## monoclinic HfO2, F_i–Y_Hf center, charge -2
r²SCAN results
Bader charge of one O atom 1.9 Å from the defect center: -1.29 e
Bader charge of one O atom 2.0 Å from the defect center: -1.29 e
Bader charge of one O atom 2.5 Å from the defect center: -1.37 e
Bader charge of one O atom 2.7 Å from the defect center: -1.30 e
Bader charge of one Hf atom 2.8 Å from the defect center: 2.65 e
Bader charge of one O atom 3.0 Å from the defect center (lower value of the 2 types at that distance): -1.36 e

## m-ZrO2, F_i–Hf_Zr center, charge -1
r²SCAN results
Bader charge of one O atom 4.0 Å from the defect center: -1.35 e
Bader charge of one Zr atom 4.5 Å from the defect center: 2.65 e
Bader charge of one O atom 4.9 Å from the defect center: -1.36 e